First-principles data

GGA-PBEsol run on PtCu3 in Pm-3m (remark: doubtful) finished: average Fermi velocity = 5.194 10⁵ m/s
r²SCAN run on InGaSe3 in No. 155, Ga-site Al (AlGa), 1/6 substitution finished: unit-cell parameter a = 6.724 Å, cell length c = 18.08 Å, mean dopant-site bond length (CN = 6) = 2.588 Å, relative change in volume per atom = -0.393 %
DFT-LDA run on Fe2Ni in Cmme, (110) surface, 3.5 Å film (remark: doubtful: it includes the strain energy of another functional's geometry) finished: γ_surf = 3.3 J/m^2
GGA-PBE run on Al3Co(111) surface in No. 221, film 10.8 angstroms in thickness (remark: doubtful: it includes the strain energy of another functional's geometry) finished: γ_surf = 0.7 J/m^2
GGA-PBEsol run on ordered InP0.5Sb0.5 in No. 156, neutral P on the Sb site (PSb), periodic cell with 36 atoms finished: mean density of states in a window of roughly ±0.4 eV centred on EF = 0.062 states/eV per atom
DFT-LDA run on rock-salt KCl in Fm-3m, (001) surface, 12.5 Å film finished: γ_surf = 0.2 J/m^2; vs measured: surface energy 0.11 J/m² ((001) face, extrapolated to 0 K, cleavage or contact angle)
r²SCAN+D4 run on ordered Hg0.5Zn0.5Se0.5Te0.5(11-20) surface in No. 156, film 8.5 angstroms in thickness (remark: doubtful: it includes the strain energy of another functional's geometry) finished: γ_surf = 0.2 J/m^2
r²SCAN run on HfTi2VO8 in No. 3 (remark: doubtful) finished: mean density of states in a window of roughly ±0.4 eV centred on EF = 0.224 states/eV per atom, spin polarization P close to the Fermi level = 99.62 %
GGA-PBEsol run on ordered K0.75Na0.25In0.5Al0.5 in No. 115 finished: formation energy = 0.1 eV/atom
GGA-PBEsol run on TiNbO4(100) surface in No. 119, film 3.9 angstroms in thickness finished: average nearest-neighbor distance = 1.869 Å, slab thickness d between the centres of the outermost atoms = 2.318 Å, shortest nearest-neighbor distance = 1.788 Å
PBE+D3(BJ) run on ordered HfSe1.5S1.5 in No. 6 finished: volume per atom = 21 Å3/atom
PET-OMat-S (machine-learned potential) run on In5P3As2 in R3m finished: volume per atom = 28 Å3/atom
SCAN run on Y2O3(001) surface in No. 114, film 11.7 angstroms in thickness (remark: doubtful: it includes the strain energy of another functional's geometry) finished: γ_surf = 1.4 J/m^2; vs measured: Y2O3 (cubic, Ia-3): mean surface energy 1.66 J/m² (surface enthalpy)
GGA-PBEsol run on ZrSnSe4, Sn-site In (InSn) in a sheet, 1/6 substitution finished: unit-cell parameter a = 3.738 Å, b lattice parameter = 6.619 Å, z_max − z_min of the atomic positions = 3.338 Å, mean dopant-site bond length (CN = 6) = 2.767 Å, relative change in area per atom = -0.365 %
GGA-PBE run on InSn(010) surface in No. 12, film 6.8 angstroms in thickness finished: work function = 4.0 eV
BLYP run on rock-salt CrTe(001) surface, film 17.2 angstroms in thickness finished: mean density of states in a window of roughly ±0.2 eV centred on EF = 0.461 states/eV per atom, spin polarization P close to the Fermi level = 92.17 %, highest spin moment of any atom = 3.798 Bohr magnetons